Within r2SCAN meta-GGA, W3Ge2 (P4/mbm) is found to have a magnetization M of 0.00 μB per atom. KNbSe2 (P63/mmc) was studied in r2SCAN meta-GGA, where its bulk modulus K equals 64 GPa. Ga$_{8}$As$_{7}$N (F-43m, no. 216) was studied in r2SCAN meta-GGA, where its ρ equals 5.39 g cm⁻³, its decomposition energy ΔE$_{d}$ (compound minus competing phases) equals 135 meV atom⁻¹, its E$_{coh}$ equals 3.32 eV/atom and its electronic DOS g(E$_{F}$) equals 0.06 per eV per atom. alpha-AlF3 (R-3c) was studied in diffusion Monte Carlo on cohesion (with LDA's fixed nodes, against r²SCAN), where its cohesive energy correction ΔE$_{coh}$ from diffusion quantum Monte Carlo equals 0.03 eV/atom. Within r²SCAN+rVV10, Y$_{2}$SbO$_{5}$ (P2$_{1}$/c, no. 14) is found to have an E$_{form}$ of -3.03 eV/atom. As measured, CaAl2O4 (P21/c) has a formation enthalpy of -2327 kJ/mol (298 K). Within the RPA on formation and cohesion (on r²SCAN's orbitals), calcium ferrite-type CaAl2O4 (Pnma) is found to have a cohesive energy in the random-phase approximation of 5.92 eV/atom and a random-phase-approximation (RPA) formation energy of -3.37 eV/atom. Within r2SCAN meta-GGA, Zr2VSi (Pbcm) (remark: the magnetic order is undecided) is found to have a magnetization M of 0.00 μB per atom. Within r2SCAN meta-GGA, NbRuIn$_{2}$Sn$_{3}$ (Pmm2, no. 25) is found to have a cell volume per atom of 25.5 Å³ per atom. Within r2SCAN meta-GGA, the (010) surface of CoPd (Cmcm) is found to have a work function of 4.54 eV. ZrTiCr$_{2}$Ge$_{2}$ (P-62m, no. 189) (double counting: fixed, bands: r2scan, kelvin: 600) was studied in r²SCAN+DMFT at 600 K with a fixed double counting, paramagnetic, where its gap in the paramagnetic DMFT spectral function equals 0.0 eV, its DMFT long-time local moment along one axis in the paramagnetic state, maximum over sites equals 1.55 μ_B and its highest DMFT-calculated instantaneous local moment along the quantization axis equals 2.51 μ_B. Within r²SCAN+rVV10, La$_{5}$Th$_{8}$PuAm (P3m1, no. 156) is found to have a bulk modulus K of 37 GPa. La$_{2}$PdIrO$_{6}$ (Ima2, no. 46) was studied in r2SCAN meta-GGA, where its ρ equals 7.87 g cm⁻³, its decomposition energy ΔE$_{d}$ (compound minus competing phases) equals 120 meV atom⁻¹, its E$_{coh}$ equals 5.80 eV/atom and its electronic DOS g(E$_{F}$) equals 0.18 per eV per atom. Ba$_{2}$SmMgN$_{3}$ (P2$_{1}$, no. 4) was studied in r²SCAN+rVV10, where its E$_{form}$ equals -1.00 eV/atom. Within r2SCAN meta-GGA, beta-LiAsSe$_{2}$ is found to have a magnetization M of 0.00 μB per atom. Within r²SCAN+rVV10, HfTaMoSe$_{6}$ (P-1, no. 2) is found to have a calculated direct gap E$_{g}$^dir of 0.15 eV. Within DFT (PBEsol), Sc$_{4}$MgMn (F-43m, no. 216) is found to have a calculated band-gap energy of 0.00 eV.